bare anatase TiO2(101), ligand transfer O* + MoF6 → O-MoF5* + F*, which hands F to a top Ti atom (originally bonded to 5 O), 1.55 nm² cell / rev-vdW-DF2//r²SCAN+rVV10 (remark: not checked against measurements) / adsorption energy before reaction (negative if bound): -0.39 eV / reaction energy (from the separated reactants to the product): -1.69 eV
homogeneous gas reaction in which Si(CH3)2(OCH3)2 and Al(CH3)3 swap ligands to yield Si(CH3)3(OCH3) and Al(CH3O)(CH3)2 / transition-state theory with Eckart tunneling on r²SCAN-D4//ωB97X-D3(BJ) (remark: not checked against measurements) / log10 of the rate constant in cm³ molecule⁻¹ s⁻¹ (100 °C, high-pressure limit): -22.1 / log10 of the rate constant in cm³ molecule⁻¹ s⁻¹ (200 °C, high-pressure limit): -20.9 / log10 of the rate constant in cm³ molecule⁻¹ s⁻¹ (300 °C, high-pressure limit): -20.1 / log10 of the rate constant in cm³ molecule⁻¹ s⁻¹ (400 °C, high-pressure limit): -19.5